cubic Al (Fm-3m, no. 225), pair of substitutional titanium (replacing aluminum) and interstitial nitrogen atoms, 108-site supercell, pair separation 4.34 Å, 1 common host neighbor, N coordinated by 4 Al
functional: RPBE on rescaled r2SCAN geometries
remark: not checked against measurements; takes r2SCAN's k-mesh correction, which is too large for this functional; the interaction reaches far, so further shells and periodic images may matter
Eb (positive if bound): 0.134 eV

gas-phase dissociative ionization e⁻ + InMe(OMe) → InMe + OCH3⁺ (rearranged) + 2 e⁻
functional: CCSD(T)//ωB97X-D3(BJ)
remark: not checked against measurements
thermochemical threshold at 0 K: 9.00 eV

the aqueous cleavage of the In-O bond of In(OH)2(H2O)-OIn(OH)2(H2O) (a cluster model of In2O3) by F⁻, 3 further explicit waters, etchant at 1 mol/L, a path on which the metal first binds the new group
functional: r2SCAN-D4/SMD//B3LYP-D4
remark: this method missed its lab check; includes the metal's uptake of water; the metal may hold too few waters; forms with a further bridge, which can be much lower, were left out
free energy of the pre-reaction complex with respect to the isolated reactants at 25 °C: -30.2 kJ mol⁻¹
ΔG‡(TS1) vs. separated reactants (In–F formation, 25 °C): -9.7 kJ mol⁻¹
Gibbs free energy of the intermediate (bond intact, new non-water ligand on the metal) relative to the separated reactants at 25 °C: -43.1 kJ mol⁻¹
ΔG of TS2 vs. separated reactants (In–O cleavage, 25 °C): -14.8 kJ mol⁻¹
G_rel of the product complex (25 °C, reference: infinitely separated reactants): -25.4 kJ mol⁻¹

the gas-phase reaction Zn(C2H5)Cl → Zn(C2H5) + Cl
functional: rev-vdW-DF2//PBE0-D3(BJ)
remark: not checked against measurements
ΔH_298K of reaction: 433.9 kJ mol⁻¹

In-Ga-Zn oxide (amorphous, 1:3:2 metal atomic ratio), Ga atom (bonded to 4 O; 2.42 Å from the defect) at an O vacancy holding two H (charge 0; as two H on metals; the missing O was bonded to 2 In and 1 Ga; nearest metals In at 1.8 Å, Ga at 1.8 Å, In at 2.3 Å, Ga at 3.1 Å and Ga at 3.2 Å)
functional: HSE06 on r2SCAN geometries
remark: such values missed their lab check; a learned potential made the glass
⁷¹Ga quadrupole coupling constant (C_Q): 26.9 MHz

O vacancy with extra H and F, near the a-Al2O3/a-InGaZnO4 interface, at a depth of 0.7 Å in amorphous InGaZnO4 from interface 2
functional: HSE06
remark: one site in one model; shallow levels aren't counted
stable defect charge from VBM to CBM of amorphous InGaZnO4: 2 e

the aqueous cleavage of the Si-O bond of Si(OH)3-OSi(OH)3 (a cluster model of SiO2) by OH⁻, 6 further explicit waters, etchant at 1 mol/L, associative path
functional: r2SCAN-D4/SMD//B3LYP-D4
remark: this method missed its lab check
ΔG‡ at 25 °C (maximum rise in G from the reactants or any prior minimum): 63.1 kJ mol⁻¹
log10(k_Eyring/s⁻¹) per bond at 25 °C with 1 mol/L etchant: 1.7

zincblende SiGe, S on the Si site (S(Si)), ordered compound, not a random alloy, M_tot(q = +2) = 0 μB, M_tot(q = +1) = 1 μB
functional: r²SCAN
remark: such barriers missed their lab check, and real ones can be far lower
classical hole capture barrier at charge +1 from the configuration coordinate diagram: 0.10 eV
ΔEb for h⁺ capture (Marcus), initial charge state +1: 0.10 eV

hydrogenated amorphous silicon carbonitride (a-SiCN:H, 39 at.% H, Si36N22C28H54 cell), reaction Si-N + H2 → Si-H + H-N of one molecule with one Si-N bond, for the bond with the lowest-energy transition state found
functional: PBE0-D3(BJ) on r2SCAN+rVV10 geometries
remark: barely checked against measurements; the glass is a bond-switching model; probably about 0.2 eV too low, to judge by coupled cluster on molecules; the attacked bond doesn't fully break
reaction barrier measured from the molecule's most stable state beside the bond: 1.64 eV

hydroxylated monoclinic ZrO2(-111) surface (4.5 bridging OH/nm²), C atom (bonded to 2 H, O and C) of intact adsorbed EtOH, 0.75 nm⁻² coverage
functional: r2SCAN ΔSCF on r2SCAN+rVV10 geometries
remark: its lab check passed, but had no case like this; a bond of the surface opens
binding energy Eb of the carbon 1s level with respect to the vacuum level of the surface without adsorbates (calibrated to one measured line): 291.24 eV

P at the Σ3 (112)[1-10] symmetric tilt grain boundary in fcc Cu, substituting for Cu, 3.19 solute atoms per nm²
functional: r2SCAN + Landauer transport
remark: this method missed its lab check on pure metals' clean boundaries; may not be converged
segregation-induced change in GB specific resistance: 0.26 fΩ m²
specific resistance: 0.365 fΩ m²
⟨R⟩, average electron reflection probability: 29.2 %
Landauer conductance per unit area: 0.7988 ×10¹⁵ S/m²

indium-doped AlN, rocksalt phase, doping level 50% of cation sites, fully relaxed, single Al24In24N48 SQS
functional: r2SCAN+rVV10
remark: not checked against measurements
cell length a: 4.398 Å